DFT results

We ran PBEsol (partly with r2SCAN force constants) + T-matrix and Boltzmann transport on a Mn-on-Ga substitution in GaN (gallium nitride) (q = +2, S = 2/2, without phonon–carrier scattering, n_def = 1×10²⁰ cm⁻³) (remark: the same calculation in r2SCAN missed its lab check on dopants that give free carriers; the defect's scattering is probably a little low; leaves out scattering by the defect's spin or reorientation; the change in the bonds probably reaches beyond the atoms calculated; from a small supercell, whose images affect the defect strongly) and found that its mean phonon-defect scattering rate (1 THz) is 0.019 ns⁻¹, its mean phonon-defect scattering rate (1.5 THz) is 0.11 ns⁻¹, its mean phonon-defect scattering rate (2 THz) is 0.43 ns⁻¹, its mean phonon-defect scattering rate (3 THz) is 3.1 ns⁻¹, its mean phonon-defect scattering rate (4 THz) is 19 ns⁻¹ and its mean phonon-defect scattering rate (6 THz) is 58 ns⁻¹.
We ran HSE06 on a pair made of a N-on-O substitution and a Ge-on-Y substitution in cubic yttrium oxide (charge +1, spin 1/2, on the Y site with 6 O at a mean 2.28 Å, about C1 symmetry, nucleus: N with 1 Ge at 1.86 Å and 3 Y at 2.54 to 2.64 Å, part of the defect and with the most spin) (remark: the sign means little, as η is near 1) and found that its quadrupole coupling eQVzz/h of ¹⁴N is -4.93 MHz and its field-gradient asymmetry η is 0.96.
We ran HSE06 on interstitial H near the interface of nitrided SiO2 on Si0.75Ge0.25(110) strained to Si (5.1 Å into the amorphous SiO2 from interface 2, bonded to 1 O at charge +1, bonded to 1 Si at charge -1, Fermi level at the VBM of Si0.75Ge0.25, against H2 molecules) (remark: one site in one model; its depth differs with its charge; not checked against measurements) and found that its formation energy (charge +1) is 0.83 eV and its formation energy (charge -1) is 1.86 eV.
We ran PBEsol on rescaled r2SCAN geometries on a single C atom inserted into amorphous MoN (ensemble average over cells, no zero-point contribution) (remark: not checked against measurements; the glass itself settled at a saddle, which makes this unsure; leaves out a cell with no converged saddle; for H in metallic glasses such barriers are mostly above the measured ones; a learned potential made the glass) and found that its activation energy of permeation (per atom, from diamond) is 2.97 eV.